Calculated properties

Calculations on a polar o-phase (Pca21) HfO2 (100) film with 6 layers of metal ions and vacuum on both sides (polar axis c, at -1.5% biaxial strain, bare) with r2SCAN+rVV10 (remark: not checked against measurements) yield an ECoN in cation layer 1 from the surface (mean of both sides) of 4.9, an ECoN in cation layer 2 from the surface (mean of both sides) of 6.3 and an ECoN in cation layer 3 from the surface (mean of both sides) of 6.6. Calculations on an isolated slab with 3 metal-atom layers built from bulk antipolar Pbca ZrO2 in the (201) orientation (indexed on a 10.1 × 5.3 × 5.1 Å cell, bare) with r2SCAN+rVV10 (remark: not checked against measurements; the film left that phase as it relaxed, and what it became depends on the search) yield an ECoN in cation layer 1 from the surface (mean of both sides) of 4.8 and an ECoN in cation layer 2 from the surface (mean of both sides) of 6.2. Calculations on a polar o-phase (Pca21) Hf0.5Zr0.5O2 (100) film with 6 layers of metal ions and vacuum on both sides (polar axis c, Hf and Zr in alternate planes, with 1 H2O taken up on each face per 26 Å² cell) with r2SCAN+rVV10 (remark: not checked against measurements) yield an effective coordination number CN_eff for cation plane 1, starting from the surface with positive polarization charge of 6.2, an effective coordination number CN_eff for cation plane 2, starting from the surface with positive polarization charge of 6.6, an effective coordination number CN_eff for cation plane 3, starting from the surface with positive polarization charge of 6.7, an effective coordination number CN_eff for cation plane 4, starting from the surface with positive polarization charge of 6.7, an effective coordination number CN_eff for cation plane 5, starting from the surface with positive polarization charge of 6.6 and an effective coordination number CN_eff for cation plane 6, starting from the surface with positive polarization charge of 6.1.